Calculated properties

crystal  symmetry  case  method  lowest Γ-point phonon frequency excluding acoustic modes (imaginary reported as negative) [cm^-1]
SnSi3  P-4m2  -  PET-OMat-S (machine-learned potential)  96.48
α-PbO2-type TiO2  -  -1% uniaxial strain along [001]  GFN1-xTB (tight binding)  141.5
InWO3  Pm-3m  +0.75% uniaxial strain along [001]  GGA-PBEsol  96.87
4H-Ag  P6_3/mmc  -  MACE-MPA-0 (machine-learned potential)  45.79
Al2NP  R3m  +2.25% shear strain between [0001] and [1-100]  MACE-MPA-0+D3(BJ) (machine-learned potential)  152.0
2H-AgInO2  P63/mmc  -3% biaxial strain in the (0001) plane  PET-OMAD-S+D3(BJ) (machine-learned potential)  20.94
ordered Cd0.75Zn0.25S  P3m1  on the lattice of Cd3ZnSe4  GGA-PBE  36.53
ordered Ge0.125Si0.875  P-43m  -2.25% biaxial strain in the (001) plane  GFN1-xTB (tight binding)  92.35
β′-NbRu  -  -  PW91  108.8
In2Se  I4/mmm  on the lattice of Ag2Se  SevenNet-l3i5 (machine-learned potential)  117.9
ordered TiGa0.5Al0.5  P4/mmm  -  GGA-PBE  151.4
ordered W0.5Mo0.5Te2  -  2D sheet  SevenNet-0 (machine-learned potential)  30.39